Computed values

At the scalar-relativistic MP2 level, an isolated neutral Lu–Ir atom pair (zero of energy at infinitely separated atoms, lowest electronic state obtained) (remark: not checked against measurements; less sure, as one determinant describes the pair poorly) shows an E_int at R = 0.9 Å of 450.0 eV. At the scalar-relativistic ωB97M-V level, an isolated neutral Ar–Ti atom pair (zero of energy at infinitely separated atoms, lowest electronic state obtained) (remark: not checked against measurements) shows an E_int at R = 0.5 Å of 862.3 eV, an E_int at R = 0.6 Å of 519.6 eV, an E_int at R = 0.7 Å of 323.8 eV, an E_int at R = 0.8 Å of 198.8 eV, an E_int at R = 0.9 Å of 124.5 eV and an E_int at R = 1 Å of 83.06 eV. At the scalar-relativistic PBE0 level, an isolated neutral Ca–Cd atom pair (zero of energy at infinitely separated atoms, lowest electronic state obtained) (remark: not checked against measurements) shows an E_int at R = 1.2 Å of 64.02 eV, an E_int at R = 1.3 Å of 44.30 eV, an E_int at R = 1.4 Å of 31.05 eV, an E_int at R = 1.5 Å of 22.11 eV, an E_int at R = 1.6 Å of 16.03 eV and an E_int at R = 1.8 Å of 8.836 eV. At the scalar-relativistic ωB97M-V level, an isolated neutral Rh–Cd atom pair (zero of energy at infinitely separated atoms, lowest electronic state obtained) (remark: not checked against measurements) shows an E_int at R = 2.4 Å of -0.871 eV. At the scalar-relativistic r2SCAN level, an isolated pair of neutral Ge and As atoms (lowest electronic state found, relative to the separate atoms) (remark: not checked against measurements) shows an E_int at R = 1.2 Å of 42.45 eV, an E_int at R = 1.3 Å of 26.28 eV, an E_int at R = 1.4 Å of 15.60 eV, an E_int at R = 1.5 Å of 8.498 eV, an E_int at R = 1.6 Å of 3.809 eV and an E_int at R = 1.8 Å of -1.103 eV. According to scalar-relativistic Hartree-Fock, an isolated neutral Rb–Te atom pair (zero of energy at infinitely separated atoms, lowest electronic state obtained) (remark: not checked against measurements) has an E_int at R = 0.7 Å of 985.3 eV, an E_int at R = 0.8 Å of 600.4 eV, an E_int at R = 0.9 Å of 378.8 eV, an E_int at R = 1 Å of 250.1 eV, an E_int at R = 1.1 Å of 171.1 eV and an E_int at R = 1.2 Å of 119.4 eV. According to scalar-relativistic MP2, an isolated pair of neutral He and Be atoms (lowest electronic state found, relative to the separate atoms) (remark: not checked against measurements) has an E_int at R = 0.6 Å of 24.97 eV, an E_int at R = 0.7 Å of 15.18 eV, an E_int at R = 0.8 Å of 9.596 eV, an E_int at R = 0.9 Å of 6.375 eV, an E_int at R = 1 Å of 4.492 eV and an E_int at R = 1.1 Å of 3.364 eV. At the scalar-relativistic ωB97M-V level, an isolated pair of neutral Tc and Hg atoms (lowest electronic state found, relative to the separate atoms) (remark: not checked against measurements) shows an E_int at R = 2.6 Å of 0.120 eV.